compound	symmetry	system	functional	remark	net magnetic moment [μB per atom]	experiment
YMnFeGe₂	I-4m2, No. 119	(100) slab, 3.9 Å thin film	r2SCAN+rVV10	-	1.20	-
Ba₂MnO₄	I4/mmm, No. 139	-	HSE03	not the ground state	0.43	-
TaNb₂Co₉	R-3m, No. 166	(0001) slab, 12.3 Å thin film	GGA-PBEsol	-	0.47	-
Heusler TiCo₂Al	-	-	DFT-LDA	-	0.20	saturation moment per atom 0.177 μB (L2_1)
MnFeB₃	Cmcm, No. 63	(001) slab, 5.9 Å thin film	r²SCAN	-	0.84	-
Mn₄Ga₄AlIn₃	Imm2, No. 44	-	r²SCAN	not the ground state	1.04	-
EuCu₂Si₂	I4/mmm, No. 139	-	OFR2	-	1.34	-
RhAg2F8	C2/m	-	AM05	-	0.15	-
V₂Te₃	R-3, No. 148	-	BEEF-vdW	not the ground state	0.81	-
Fe2PtPd	P4/mmm	(110) surface, 3.8 Å film	PBEsol+SOC	-	1.74	-
K₃ReH₆	Fm-3m, No. 225	(110) slab, 6.0 Å thin film	PBEsol+SOC	-	0.19	-
NbCr₂Se₅S	Cm, No. 8	-	r2SCAN+rVV10	-	0.58	-
Ru₂Co	P-6m2, No. 187	-	r2SCAN+rVV10	-	0.54	-
PtNi2Cu3	P-6m2	(11-20) surface, 7.7 Å film	HISS	-	0.25	-
VCu₂	I4/mmm, No. 139	(100) slab, 8.8 Å thin film	AM05	-	0.15	-
Ti₂VGe₂	P4/mbm, No. 127	(100) slab, 6.5 Å thin film	BEEF-vdW	-	0.49	-